{"formula": "indium gallium aluminum phosphide (InGaAl2P4)", "sg": "#111", "case": "-3.6% strain along [001], no Poisson relaxation", "xc": "PBE", "computed band gap Eg [eV]": 1.59}
{"formula": "Ti2InN", "sg": "P63/mmc", "xc": "PBEsol", "mean density of states in a window of roughly ±0.2 eV centred on EF [states/eV per atom]": 0.563}
{"formula": "intermetallic Ag6GaBi", "sg": "#25", "case": "biaxially strained by -2.25% in the (001) plane", "xc": "PBE", "lattice parameter along the a axis [Å]": 3.093, "cell parameter along the b axis [Å]": 9.423, "c [Å]": 5.353, "ρ_calc [g cm⁻³]": 9.853, "average nearest-neighbor distance ⟨dNN⟩ [Å]": 2.895, "smallest first-neighbour distance of gallium [Å]": 2.952}
{"formula": "huntite-type B4Fe3LaO12", "xc": "PBEsol+U", "remark": "not the ground state", "magnetization M [μB per atom]": 0.75}
{"formula": "lead bismuth tantalum oxide (Pb2BiTaO6)", "sg": "#25", "xc": "PBE", "conduction-band effective mass [m_e]": 0.54}
{"formula": "SeTe3W2", "sg": "#156", "case": "biaxially strained by -1.6% in the (0001) plane", "xc": "SevenNet-l3i5+D3(BJ) (machine-learned potential)", "E_strained − E_unstrained [meV/atom]": 6.181, "average in-plane normal stress (+ tensile, − compressive) [GPa]": -2.705}
{"formula": "Cd5S4Se", "sg": "#8", "case": "(010) in-plane biaxial strain of +3%, no out-of-plane cell relaxation", "xc": "PBEsol", "directionally averaged hole effective mass (harmonic mean) [m_e]": 0.231, "E_strained − E_unstrained [meV/atom]": 16.54, "average in-plane normal stress (+ tensile, − compressive) [GPa]": 3.542}
{"formula": "CuAu-I-type AsGa2Sb", "xc": "PBE", "atomic volume [Å^3/atom]": 26.9}
{"formula": "rock-salt FNa", "xc": "LDA", "computed minimum direct energy gap [eV]": 6.407, "measured": "band gap 11.6 eV (NaCl structure)"}
{"formula": "K2CuF4", "sg": "C2/m", "case": "on the lattice of K2AgF4", "xc": "PBE", "magnetization M [μB per atom]": 0.14}
{"formula": "ferroelectric orthorhombic O2Zr", "xc": "PBEsol", "polycrystalline transverse sound velocity [km s⁻¹]": 4.141, "elastic Debye temperature θD [K]": 614.0, "measured": "O2Zr (phase not stated): transverse speed of sound 3.66 km/s (ceramic, sample density 5.70 g/cm3)"}
{"formula": "intermetallic GdPtHgCd", "sg": "#216", "case": "+2.4% strain along [111], no Poisson relaxation", "xc": "PBE", "magnetization M [μB per atom]": 1.79}